Sc3ZnAl2 in P4/mmm, +3% biaxial strain in the (110) plane; GGA-PBEsol; DOS within ~0.2 eV of E_F: 0.592 states/eV per atom; E(ε) − E(0): 18.44 meV/atom; mean in-plane stress σ_∥ (positive = tensile): 5.020 GPa
YTa2Ru3 in P4/mmm; HSE; DOS within ~0.2 eV of E_F: 0.586 states/eV per atom
RuRh4Al5 in P4/mmm; optB88-vdW; DOS within ~0.2 eV of E_F: 0.244 states/eV per atom
SrCaAg2Zn2Si4 in C222; r²SCAN; DOS within ~0.2 eV of E_F: 0.216 states/eV per atom
Co2RhAl3 in P4/mmm; mBEEF; DOS within ~0.2 eV of E_F: 0.285 states/eV per atom; spin polarisation near the Fermi level: 42.19 %; highest spin magnetic moment among all atomic sites: 0.412 μB
RhPdZnAl in P4mm, at 3 GPa; LDA; DOS within ~0.2 eV of E_F: 0.313 states/eV per atom; ⟨v_F⟩: 5.835 10⁵ m/s
Ta2WAl3 in R-3m; rev-vdW-DF2; DOS within ~0.2 eV of E_F: 0.617 states/eV per atom
MoPt2-type WPt2; PBEsol+SOC; DOS within ~0.2 eV of E_F: 0.559 states/eV per atom